Computed values

crystal	symmetry	case	method	result
Li2CaGeO4	I-42m, no. 121	-	PBE	total magnetic moment per atom 0.00 Bohr magnetons per atom
CuMnSeI	I212121, no. 24	-	r2SCAN	V/N 26.4 A^3/atom
CaCuO2	P4/mmm	double counting: following, kelvin: 600	PBEsol+DMFT at 600 K	magnetic-ion character at the poorer band edge in DMFT, set to 0 if gapless or if a wide band determines the gap 0.0 %
NaBa2FeS4	P-1	-	r2SCAN	V/N 26.3 A^3/atom
HfBr4	P2/c, no. 13	-	HSEsol	total magnetic moment per atom 0.00 Bohr magnetons per atom
Co2Mn2OS3	C2, no. 5	-	r2SCAN	ΔEf -0.97 eV atom⁻¹
KTiF4	Immm, no. 71	-	r2SCAN+U	total magnetic moment per atom 0.00 Bohr magnetons per atom
RbPdCrF6	Pmmm	-	r2SCAN+U	ρ 4.29 g/cm³; formation energy ΔEcp relative to the most competing phases 62 meV/atom